At the MS2 level, tetragonal SrHfO$_{3}$ in No. 140 shows a computed energy band gap of 4.36 eV. Experimentally, SrHfO3 (cubic perovskite, Pm-3m) has a band gap of 6.1 eV.

According to LAK, Au$_{3}$InBi in No. 156 (+1% isotropic strain within the (0001) plane) has a computed energy band gap of 0.00 eV.

At the r2SCAN+D3(BJ) level, WSn$_{2}$S$_{4}$Se$_{2}$ in No. 156 (cell parameters taken from WV$_{2}$S$_{4}$Se$_{2}$) shows a nearest-neighbor distance averaged over all atoms of 2.496 angstrom and a mean Sn-site bond distance (CN = 6) of 2.488 angstrom.

According to PET-OMAD-S (machine-learned potential), GaAl$_{7}$P$_{2}$As$_{6}$ in No. 6 has a Debye temperature (elastic) of 378.7 K.

At the HSE06 level, AgFe2SbTe4 in Aem2 (+2.4% biaxial strain in the (001) plane, other dimensions held) (remark: doubtful) shows a computed E$_{g}$ (direct) of 0.549 eV.

At the HSE06 level, TiRh$_{4}$Zn$_{2}$Ge in No. 123 (-2% isotropic strain within the (001) plane) shows an average volume per atom of 13.4 Å^3/atom.

According to PET-MAD-S 1.6 (machine-learned potential), SrHgF$_{4}$ in No. 63 (remark: without LO-TO splitting) has a highest Γ-point phonon frequency of 517 1/cm.

At the N12 level, KGa$_{6}$ in No. 221 shows an average volume per atom of 31.3 Å^3/atom.

According to PBEsol, C2Fe2Sm in I4/mmm (ε_biax = +3% in the (100) plane) has a magnetization M of 1.09 Bohr magnetons per atom.

At the PET-OMat-S (machine-learned potential) level, inverse Heusler Fe$_{2}$CoGe (ε_[001] = -1%, uniaxial) shows an average volume per atom of 11.6 Å^3/atom.

According to PET-OMat-S (machine-learned potential), Fe$_{5}$Al$_{2}$Si in No. 69 has an average volume per atom of 11.2 Å^3/atom.

According to r2SCAN, Ag$_{2}$Co$_{8}$Ni in No. 12 has a DOS near E$_{F}$ (about ±0.4 eV) of 0.737 states/eV per atom, a DOS spin polarization near E$_{F}$ of -66.27 % and a highest spin magnetic moment among all atomic sites of 2.054 μB.